* Mn2PAs in Pmc2_1, No. 26, -1.5% biaxial strain in the (001) plane: PBE density of states within about 0.2 eV of the Fermi level 0.566 states/eV per atom, spin polarisation near the Fermi level -50.95 %, largest spin moment on one atom 1.666 μB, energy relative to the unstrained cell 5.527 meV/atom, mean in-plane stress, positive in tension -4.327 GPa
* HfPtSi2 in Pmc21, -1.2% biaxial strain in the (010) plane: PBE density of states within about 0.2 eV of the Fermi level 0.476 states/eV per atom, energy relative to the unstrained cell 2.501 meV/atom, mean in-plane stress, positive in tension -2.039 GPa
* hexagonal molybdenum phosphide: r2SCAN density of states within about 0.2 eV of the Fermi level 0.373 states/eV per atom, mean Fermi velocity 6.403 10⁵ m/s
* B2 YRh in Pm-3m, No. 221, -0.75% uniaxial strain along [001]: revPBE density of states within about 0.2 eV of the Fermi level 0.551 states/eV per atom, energy relative to the unstrained cell 0.098 meV/atom, uniaxial stress, positive in tension -0.425 GPa